DFT results

DFT-r2SCAN run on (10-2)-oriented Ca6Mg3Al surface (P2_1/m) finished: surface energy σ = 0.65 J m⁻²